Computed values

## orthorhombic CaAu in #62
r²SCAN results
interband part of Im ε(ω) at a photon energy of 3 eV: 7.4
interband part of Im ε(ω) at a photon energy of 5 eV: 4.5

## tetragonal CaIr$_{2}$Si$_{2}$ in #129
r²SCAN results
interband part of Im ε(ω) at a photon energy of 3 eV: 10
interband part of Im ε(ω) at a photon energy of 5 eV: 6.0

## orthorhombic GaBi in #63
r2SCAN+rVV10 results
interband part of Im ε(ω) at a photon energy of 3 eV: 7.7
interband part of Im ε(ω) at a photon energy of 5 eV: 3.1

## orthorhombic Mg$_{2}$PdIn$_{5}$ in #63
r²SCAN results
interband part of Im ε(ω) at a photon energy of 3 eV: 6.9
interband part of Im ε(ω) at a photon energy of 5 eV: 2.5

## Sr2LaPt4Ga3 in P-4m2
r²SCAN results
interband part of Im ε(ω) at a photon energy of 0.5 eV: 61
interband part of Im ε(ω) at a photon energy of 0.75 eV: 42
interband part of Im ε(ω) at a photon energy of 1 eV: 25
interband part of Im ε(ω) at a photon energy of 1.25 eV: 23
interband part of Im ε(ω) at a photon energy of 1.5 eV: 23
interband part of Im ε(ω) at a photon energy of 2 eV: 13

## orthorhombic Y$_{2}$Pt$_{4}$Ga$_{3}$ in #64
r²SCAN results
interband part of Im ε(ω) at a photon energy of 0.5 eV: 61
interband part of Im ε(ω) at a photon energy of 0.75 eV: 51
interband part of Im ε(ω) at a photon energy of 1 eV: 42
interband part of Im ε(ω) at a photon energy of 1.25 eV: 27
interband part of Im ε(ω) at a photon energy of 1.5 eV: 22
interband part of Im ε(ω) at a photon energy of 2 eV: 17

## tetragonal Ba$_{2}$Zn$_{3}$In$_{4}$Ge in #115
r²SCAN results
interband part of Im ε(ω) at a photon energy of 3 eV: 14
interband part of Im ε(ω) at a photon energy of 5 eV: 5.3

## tetragonal Mg$_{5}$Ga$_{2}$Bi in #140
r²SCAN results
interband part of Im ε(ω) at a photon energy of 0.5 eV: 69
interband part of Im ε(ω) at a photon energy of 0.75 eV: 47
interband part of Im ε(ω) at a photon energy of 1 eV: 31
interband part of Im ε(ω) at a photon energy of 1.25 eV: 32
interband part of Im ε(ω) at a photon energy of 1.5 eV: 32
interband part of Im ε(ω) at a photon energy of 2 eV: 29